r²SCAN run on KGaGe (P-6m2, No. 187) finished: electron density of states mass = 1.1 m_e, effective density of conduction states at 300 K = 2.8e+19 per cm³, distance to the next conduction band = 1.42 eV, hole mass = 0.34 m_e, hole density of states mass = 1.3 m_e, effective density of valence states at 300 K = 3.7e+19 per cm³
r2SCAN+rVV10 run on Cs2NbSe2S (C2/m, No. 12) finished: electron density of states mass = 1.8 m_e, effective density of conduction states at 300 K = 6e+19 per cm³, distance to the next conduction band = 0.44 eV, hole mass = 3.7 m_e, hole density of states mass = 6.4 m_e, effective density of valence states at 300 K = 4.1e+20 per cm³